Computed values

PBEsol predicts that O substituting for S in BaAg2SiSTe3 (P1) (1 in 4) has a substitutional energy of -1.8 eV.

PBEsol predicts that a Zr5Se4(0 0 1) slab (I4/m, no. 87) (5.4 Å slab) has a work function of 3.5 eV.

PBEsol gives Sb at the W position in WAlO4 (C2/m, no. 12) (on 1 of 6 sublattice sites) (remark: doubtful) a substitutional energy of 2.9 eV.

r2SCAN gives the (110) surface of CdSiSb2 (I-42d) (4.5 Å film) a surface energy per unit area of 0.4 J/m².

r2SCAN gives a neutral Zn monovacancy in Zn4SSe3 (P-43m, no. 215) (32-site supercell, all Δμ = 0 relative to the elemental phases) a formation energy of 3.8 eV.

EAM (force field) gives a Ta3W2Mo(1 0 0) slab (P2/m, no. 10) (11.2 Å slab) a surface energy per unit area of 2.9 J/m².

r2SCAN+D3(BJ) gives a Ti4C2O(0 0 1) slab (C2/m, no. 12) (13.9 Å slab) a work function of 4.5 eV.

HSE06 predicts that Pd7In (Fm-3m, no. 225) has a DOS within ~0.4 eV of E_F of 0.911 states/eV per atom.

HISS gives Mg4CdZnS6 (P2/m, no. 10) a calculated widest gap in the density of states around E_F of 2.984 eV and a calculated E_LUMO − E_HOMO of 2.984 eV.

HSE03 gives a HfTaVC2(11-20) slab (R3m, no. 160) (9.3 Å slab) (remark: doubtful: it includes the strain energy of another functional's geometry) a surface energy per unit area of 3.2 J/m².

PBEsol gives CoPt3Se6 (R-3, no. 148) a θ_D^el of 200.7 K.

r2SCAN predicts that a neutral Rh monovacancy in Zr5Rh2Pt (Fmmm, no. 69) (calculated in a cell of 32 atoms) has a DOS within ~0.4 eV of E_F of 1.014 states/eV per atom.

PBEsol+DMFT gives Zn substituting for Ni (site 1 of 3) in MgNi2O4 (C2/m) (1 in 8) a maximum PM-phase persistent d-shell moment of 1.468 μ_B and an instantaneous d-shell moment (maximum over sites) of 1.655 μ_B.

r2SCAN predicts that the (100) surface of ZrNbGa (I4/mmm) (9.6 Å film) has a DOS within ~0.2 eV of E_F of 0.985 states/eV per atom.

HSE06 gives a NaInSi2O6 clinopyroxene(0 0 1) slab (5.1 Å slab) an ionization potential of 6.9 eV.

HSE06 gives Ca substituting for Ti in LiNbO3-type ZnTiO3 (R3c) (1 in 8) (remark: doubtful: it includes the strain energy of another functional's geometry) a substitutional energy of 7.3 eV.

PBEsol gives a V3AgS6(11-20) slab (R-3, no. 148) (5.5 Å slab) a mean nearest-neighbour (NN) spacing of 2.254 angstrom, a distance between the top and bottom atomic planes of the slab of 5.239 angstrom and a minimum atomic pair distance r_min of 2.191 angstrom.

HSE06 predicts that an Y2Ni2Ga(1 0 0) slab (Immm, no. 71) (6.2 Å slab) has a DOS within ~0.2 eV of E_F of 0.652 states/eV per atom.

LDA gives Cl at the Te position in 1T-SiTe2 (on 1 of 18 sublattice sites) a DOS within ~0.4 eV of E_F of 0.391 states/eV per atom.

BLYP predicts that a Cu4Al3(11-20) slab (R3m, no. 160) (4.1 Å slab) (remark: doubtful) has a DOS within ~0.2 eV of E_F of 0.375 states/eV per atom.

r2SCAN predicts that Cd at the Ti position in cubic TiAl3 (x_Cd = 25%) has a DOS within ~0.4 eV of E_F of 0.443 states/eV per atom.

r2SCAN gives a (100) film of YAuCuSi2 (ca. 10 Å thick, outermost gold exchanged for silver) a work function of 4.2 eV.

PBEsol predicts that a W4MoSi10(0 0 1) slab (C2/m, no. 12) (14.8 Å slab) has a surface energy per unit area of 2.4 J/m².

r2SCAN predicts that TiNb2As (P1, no. 1) has an a of 5.150 angstrom, a b lattice parameter of 7.714 angstrom and a lattice constant c of 7.714 angstrom.

PET-OMat-S (machine-learned potential) predicts that Sn at the Mn position in MnAl (Pm-3m, no. 221) (on 1 of 16 sublattice sites) has a substitutional energy of 2.7 eV.

PBEsol predicts that TcPdO4 (P21/c, no. 14) has an average volume per atom of 11 Å3/atom.

PBEsol predicts that Ni substituting for Co in CoPdCuSn (P3m1) (1 in 9) has a substitutional energy of -0.7 eV.

vdW-DF2 predicts that a sheet of Sb3AsS6 (Pmc21) (1 layer) (remark: doubtful) has a CBM depth below vacuum of 5.1 eV.

r2SCAN predicts that the (11-20) surface of Cs5CuBi2 (R-3m) (6.4 Å film) has a surface energy per unit area of 0.2 J/m².

mBEEF predicts that LaNiSb (P63/mmc, no. 194) has a DOS within ~0.4 eV of E_F of 0.507 states/eV per atom.

PBEsol+DMFT gives Cd at the vanadium position in V2NbMoS8 (Imm2, no. 44) (on 1 of 4 sublattice sites) a maximum PM-phase persistent d-shell moment of 0.679 μ_B and an instantaneous d-shell moment (maximum over sites) of 1.873 μ_B.

r2SCAN+rVV10 gives Ge at the Ni position in L12 MnNi3 (Pm-3m, no. 221) (on 1 of 24 sublattice sites) (remark: doubtful) a total magnetic moment per cell of 43.28 μ_B.